Calculated properties

crystal  system  theory  remark  O K-edge absorption threshold (taken at a cross-section of 0.25 Mb) [eV]  E_centroid (O K-edge XAS, 528–548 eV) [eV]  1st peak energy in O K-XANES (of 3 peaks) [eV]  energy of the 2nd of 3 peaks in the O K-edge XANES [eV]  energy of the 3rd of 3 absorption maxima at the oxygen K edge [eV]
InGaZnO4 quenched into the amorphous state at 3 K ps⁻¹  O atom (neighbours Ga at 2.02 Å (which has 5 O), In at 2.12 Å (5 O), In at 2.18 Å (6 O), Zn at 2.20 Å (5 O)), quenched sample no. 3, free of defects, convolved with a 1 eV broadening function, energies calibrated on the observed peak of ZnO  LAK with a full core hole on r2SCAN geometries  such values missed their lab check; a learned potential made the glass  531.55  538.41  533.4  536.1  540.4